{"compound": "LuAgSn", "space_group": "P63mc", "method": "MACE-MPA-0 (machine-learned potential)", "heat of formation [eV/atom]": -0.53}
{"compound": "TiWMoIr", "space_group": "F-43m", "method": "PET-OMat-S (machine-learned potential)", "heat of formation [eV/atom]": -0.33}
{"compound": "trigonal CsScS2", "space_group": "No. 164", "method": "PET-OMat-S+D3(BJ) (machine-learned potential)", "GH [GPa]": 28.32, "aggregate Young's modulus Y (VRH) [GPa]": 71.23, "c11 [GPa]": 86.25, "c12 [GPa]": 28.30, "c13 [GPa]": 23.14, "c33 [GPa]": 123.2}
{"compound": "tetragonal MoCu2Ag", "space_group": "No. 123", "method": "MACE-MPA-0 (machine-learned potential)", "heat of formation [eV/atom]": 0.21}
{"compound": "monoclinic Pt2GeSi", "space_group": "No. 8", "method": "mBEEF", "D(E) averaged from about 0.2 eV below to about 0.2 eV above EF [states/eV per atom]": 0.304}
{"compound": "TaNbGe", "space_group": "Fmmm", "system": "+1% uniaxial strain along [001]", "method": "r²SCAN", "D(E) averaged from about 0.2 eV below to about 0.2 eV above EF [states/eV per atom]": 0.625, "ΔE vs. the undeformed cell [meV per atom]": 1.377, "applied uniaxial stress (σ > 0 for tension) [GPa]": 2.558}
{"compound": "tetragonal HfZr2Al", "space_group": "No. 123", "method": "optPBE-vdW", "remark": "doubtful", "mean magnitude of the group velocity on the Fermi surface [10⁵ m/s]": 2.837}
{"compound": "orthorhombic Eu4AgAs", "space_group": "No. 65", "method": "r2SCAN+D3(BJ)", "heat of formation [eV/atom]": -0.64}
{"compound": "monoclinic AgAu2TeSe3Cl", "space_group": "No. 8", "method": "r²SCAN", "directional harmonic mean hole mass ⟨1/mh*⟩⁻¹ [m₀]": 0.626}
{"compound": "Sr2AlGa3S4Se4", "space_group": "Pm", "method": "GGA-PBEsol", "K0 [GPa]": 37}
{"compound": "CaCu2In", "space_group": "P4/mmm", "method": "GAM", "average volume per atom [Å^3/atom]": 20.5}
{"compound": "tetragonal LiRb2TeF", "space_group": "No. 123", "method": "GGA-PBEsol", "mass per unit volume [g cm⁻³]": 3.844, "average nearest-neighbor distance [angstrom]": 2.749, "lattice parameter a [angstrom]": 5.481, "lattice constant c [angstrom]": 4.666, "mean distance between the lithium site and the 2 closest atoms [angstrom]": 2.333}